hexagonal LuNi₅ (P6/mmm)
functional: r²SCAN
bulk modulus B_0: 172 GPa

monoclinic CeH₅Sr (Cc)
functional: r²SCAN
bulk modulus B_0: 51 GPa

orthorhombic Fe₁₁VY (Imm2)
functional: r²SCAN
bulk modulus B_0: 144 GPa

orthorhombic Co₅GeMn₆ (Cmmm)
functional: r²SCAN
bulk modulus B_0: 108 GPa

cubic KLi₂Sb (Fm3̄m)
functional: r²SCAN+rVV10
bulk modulus B_0: 28 GPa

tetragonal B₂InIr₂ (I4/mmm)
functional: r²SCAN
bulk modulus B_0: 198 GPa

Li4Ti9O20 (I41/a)
functional: r²SCAN+U
bulk modulus B_0: 81 GPa

rhombohedral Fe₃Si₂ (R3̄m)
functional: r²SCAN
bulk modulus B_0: 157 GPa

NiSi2 (Fm-3m)
functional: r²SCAN
bulk modulus B_0: 162 GPa

hexagonal AlBBaF₂O₃ (P6₃/m)
functional: r²SCAN
bulk modulus B_0: 79 GPa

orthorhombic Ga₃Mn₅ (Cmmm)
functional: r²SCAN
bulk modulus B_0: 78 GPa

orthorhombic Ca₃P₄ (Fdd2)
functional: r²SCAN+rVV10
bulk modulus B_0: 56 GPa

orthorhombic BiGaO₃ (Pcca)
functional: r²SCAN+rVV10
bulk modulus B_0: 99 GPa

trigonal AlGeTe₃ (P3̄1m)
functional: r²SCAN+rVV10
bulk modulus B_0: 29 GPa

orthorhombic LiNi₂O₄ (Imma)
functional: r²SCAN+U
bulk modulus B_0: 148 GPa

BaMn2As2 (I4/mmm)
functional: r²SCAN
bulk modulus B_0: 50 GPa